Simulation summary

## Si28B6P4O75 glass (a borophosphosilicate with Si, B and P in the atomic proportions 14:3:2), reaction B-O + HCl → B-Cl + H-O of one molecule with one B-O bond, for one 1.37 Å B–O bond chosen for a low-energy transition state, attacked B bonded to 3 O, leaving O bonded to 1 B and 1 Si with a bond angle of 127°
transition-state theory on r2SCAN+rVV10 results
remark: not checked against measurements; the glass is a bond-switching model; the attacked bond doesn't fully break; no tunnelling or back reaction
log10 of the prefactor in s⁻¹ (including the zero-point term, 25 °C): 13.4
log10 of the rate constant in s⁻¹ (once the molecule is beside the bond, 400 °C): 5.8
log10 of the rate per bond in s⁻¹ (in equilibrium with the gas at 1 bar, 400 °C): 0.1
log10 of the prefactor in s⁻¹ (including the zero-point term, 400 °C): 12.9
log10 of the rate constant in s⁻¹ (once the molecule is beside the bond, 900 °C): 8.7
log10 of the rate per bond in s⁻¹ (in equilibrium with the gas at 1 bar, 900 °C): 2.6

## hexagonal Co (cobalt) (space group P63/mmc, hexagonal), randomly distributed C interstitials, c = 6.2/100 per lattice site, FM starting guess, static ions, averaged over current directions
PBEsol + Kubo-Greenwood results
remark: not checked against measurements; functionals differ widely on it
residual resistivity of one spin channel alone (spin parallel to the starting moments): 44 μΩ cm
residual resistivity of one spin channel alone (spin antiparallel to the starting moments): 78 μΩ cm

## c-boron nitride, point defect Y_{B}, defect conc. 1E20/cm³, charge 0
PBEsol (partly with r2SCAN force constants) + T-matrix and Boltzmann transport results
remark: the same calculation in r2SCAN missed its lab check; from a small supercell, whose images affect the defect strongly
lattice thermal conductivity at 300 K (with only the defect's mass change): 350 W/(m K)
lattice thermal conductivity at 300 K (with only the defect's force-constant change): 306 W/(m K)

## O vacancy in a TiN(001)/amorphous HfO2/TiN(001) stack, in amorphous HfO2, 7.2 Å from the outermost electrode layer at interface 2, site with 3 Hf nearest neighbours, areal density 8.6×10¹³ cm⁻²
HSE06 results
remark: one site in one model; only metastable here; includes a wider rearrangement of the stack; not checked against measurements
formation energy at the electrode's Fermi level (against O2 molecules): 6.04 eV
scavenging energy to move this site's O into the electrode (negative if favourable) (between the electrode's inner atoms): 7.70 eV
scavenging energy to move this site's O into the electrode (negative if favourable) (in a vacancy of N that the electrode already has): 2.02 eV
energy to move this site's O to the nearer interface (negative if favourable): 1.57 eV

## diamond-cubic germanium (space group Fd-3m, cubic), point defect Se_{Ge}
G0W0@r2SCAN + r2SCAN relaxation energies results
remark: an unsure finite-size correction; spin-orbit coupling matters here, and is left out; not converged with the cell's size; not checked against measurements
transition level above valence band (+1/0): 0.66 eV
lab value: Ge (Fd-3m): defect level below the conduction band = 0.28 eV (for Se, 300 K, donor)

## ZnMe2 adsorbed on fluorinated α-Al2O3(0001), with 15.3 bridging F per nm², undissociated, 0.73 molecules/nm²
r2SCAN+rVV10 results
remark: not checked against measurements
adsorption energy (negative if bound): -0.30 eV

## amorphous indium gallium zinc oxide with an atomic ratio of In:Ga:Zn = 1:4:1, O atom (bonded to 1 In, 1 Ga and 2 Zn at 1.84 to 2.14 Å), pristine, quenched model 2
LAK on r2SCAN geometries results
remark: such values missed their lab check; a learned potential made the glass
quadrupole coupling C_Q of ¹⁷O: 2.97 MHz

## single-atom Al on a suspended graphene sheet with a 4O-substituted divacancy rim, at its final position after adsorption
r2SCAN+rVV10 results
Bader charge of Al: 1.02 e
shortest Al-O distance: 2.10 Å

## otherwise clean Si(001)-2x1 strained in plane by −1.5%, reaction SiH2Cl* → SiHCl* + H* (decomposition of an adsorbed fragment; the group's H moves to a surface Si atom that is three or more bonds from its site, and its Si atom bonds to a surface Si atom that is two bonds from its site) at the two atoms of one dimer (Si-SiH2Cl and Si-Cl), lateral cell area of 2.29 nm²
r2SCAN+rVV10 results
length of the new H-Si bond in the product: 1.49 Å
length of the new Si-Si bond in the product: 2.42 Å

## 4H-silicon carbide, point defect Hf_{C}, 4H, neutral Hf_C(h), relaxed off-center, Hf_i–V_C-like
PBEsol (partly with r2SCAN force constants) + T-matrix results
remark: not checked against measurements; from a small supercell, whose images affect the defect strongly; rough, as it relaxed to another structure than r2SCAN's; that move may be an artifact of one k-point; rough, as its distortion may be an artifact of one k-point
resonant phonon-scattering frequency: 2.1 THz

## ZrO2 in the polar orthorhombic (Pca2₁) phase with anion-site N (3.12%) and compensating vacancies on 1.56% of the O sites, lowest unconstrained ferroelectric switching pathway identified for 32 f.u., Zr32O61N2 supercell, zero external stress
LDA results
remark: not checked against measurements; its saddle is one of uniform reversal
switching barrier: 23.7 meV per formula unit

## adsorbed N2H4 on the distorted bare c-TaN(100) surface, undissociated, 0.65 molecules/nm²
r2SCAN+rVV10 results
remark: this method missed its lab check; the thin slab distorts; the surface is metastable, as it has a lower form
adsorption energy (negative if bound): -1.85 eV

## 211 MAX phase Nb2AlC
RPBE + Boltzmann transport results
remark: the same calculation in r2SCAN missed its lab check
electron mean free path at 295 K, as ρλ over the phonon-limited resistivity (along a): 7.52 nm
electron mean free path at 295 K, as ρλ over the phonon-limited resistivity (along c): 6.29 nm
current-weighted electron mean free path at 295 K (along a): 8.51 nm
current-weighted electron mean free path at 295 K (along c): 7.04 nm

## (101)-oriented alpha-cristobalite SiO2 with 4.9 Q3 Si-OH surface sites per nm², band of the bend of OH bonded to Si (the highest in wavenumber of 3 such; one mode per cell) at the reacting site after the step O-H* + SiMe2(NMe2)2 → O-SiMe(NMe2)2* + CH4, A_cell = 1.6 nm²
r2SCAN+rVV10 results
remark: the product may have lower forms
share of the named motion in the band: 76 %

## non-crystalline Si3N4 with 4.3 surface NH2 and 4.3 surface NH per square nanometer, reaction N-H* + HfCp(NMe2)3 → N-Hf(C5H5)(NMe2)2* + HNMe2 (HfCp(NMe2)3 = (cyclopentadienyl)tris(dimethylamido)hafnium) at a full inhibitor layer of butylamine (bound by BuNH2 → C4H11N*; 1.7 per nm²), slab cell with a surface area of 1.16 nm²
HSE06-D3(BJ)//r2SCAN+rVV10 results
remark: not checked against measurements; an unconfirmed saddle; its edge-sharing tetrahedra may be unusually reactive; one patch of a glass that a learned potential made; the slab has a lower form
transition-state energy (relative to the separated reactants): 0.09 eV
activation barrier (from the adsorbed state): 1.18 eV
shift of the transition-state energy by the inhibitor (inhibited less uninhibited surface, each at its best site): 0.68 eV

## cubic PdP3 (palladium triphosphide) (space group Im-3, cubic), r2SCAN-relaxed structure
HSE06 results
mean Fermi velocity: 3.52 ×10⁵ m/s

## [Pb(CH2N5)(H2O)4]+ in aqueous media, roughly square pyramidal, singlet, ligand bound by 1 ring N; ligand, in any protonation state: 5-aminotetrazolate
B3LYP-D4/C-PCM with no outer waters results
bond length from Pb to the ligand's ring N: 2.467 Å
shortest bond length from Pb to water: 2.608 Å
longest bond length from Pb to water: 2.631 Å

## a free-standing (100) film of 6 cation layers cut from non-polar orthorhombic (Pbcn) HfO2, indexed on a 4.9 × 5.7 × 5.2 Å cell, at -1.5% biaxial strain, bare
one-shot HSE06 on r2SCAN+rVV10 orbitals and geometries results
remark: not checked against measurements
surface energy (mean of both faces, relative to the equally strained crystal): 2.1 J/m2
energy relative to the bulk monoclinic (P21/c) phase without strain: 705.7 meV per cation
energy of the equally strained crystal that it was cut from relative to the bulk monoclinic (P21/c) phase without strain: 79.8 meV per cation

## gaseous GaCl3(NCMe)⁻, doublet, in loosely held pieces, anion of: (acetonitrile)trichlorogallium
ωB97X-D3(BJ) results
zero-point energy: 1.350 eV

## tetragonal CuAl2 (copper dialuminide) (space group I4/mcm, tetragonal), unsupported (110) film with a thickness of 0.57 nm, made, 5 atomic planes, both surfaces truncated at the Al plane 1.35 Å above the next Al plane, ordered array of 4.9 F adatoms per nm² on the upper surface, current in the [1-1-1] direction at 300 K
r2SCAN results
remark: not checked against measurements
ballistic conductance per width: 4.65 G₀/nm
ballistic conductance per cross-sectional area: 0.637 ×10¹⁵ S/m²
ratio to the bulk's ballistic conductance per area: 0.667
ratio to the bulk's conductivity (at the same constant relaxation time): 0.412
ratio to the clean film's ballistic conductance (along the same crystal direction): 0.601

## gas-phase reaction e + TaCl4(O2CH) → TaCl3(O2CH) + Cl⁺ + 2e
ωB97M-V//ωB97X-D3(BJ) results
remark: not checked against measurements
thermochemical threshold energy at 0 K: 16.73 eV

## Ta3N5 (space group Cmcm), Si on Ta's site, on the 8f site with 6 N neighbours at a mean 2.09 Å
r2SCAN results
distance from the Si atom to its nearest neighbour, N (charge +3): 1.77 Å
displacement of the Si atom from the lattice site (charge +3): 0.62 Å
distance from the Si atom to its nearest neighbour, N (charge -1): 1.75 Å
displacement of the Si atom from the lattice site (charge -1): 0.17 Å

## gas-phase reaction Zr(SiH3)(OMe)3 → Zr(OMe)3 + SiH3
a collision-limit estimate on ωB97M(2)//PBE0-D3(BJ) results
remark: not checked against measurements
log10 of an upper bound on the high-pressure rate constant in s⁻¹ (200 °C): -9.9
log10 of an upper bound on the high-pressure rate constant in s⁻¹ (300 °C): -5.0
log10 of an upper bound on the high-pressure rate constant in s⁻¹ (400 °C): -1.5

## second transition state in the aqueous cleavage of the Sn-O bond of Sn(OH)3-OSn(OH)3 (a cluster model of SnO2) by two HF, 3 further explicit waters, etchant at 1 mol/L, its parts already together, a path on which the metal first binds the new group; at this point: Sn-F forms and H transfer
B3LYP-D4/C-PCM results
Sn-O distance (bond to the leaving group): 2.128 Å
magnitude of the imaginary frequency: 64 cm-1
Sn-F distance (forming bond): 3.023 Å
angle between the forming bond and the bond to the leaving group: 73 degrees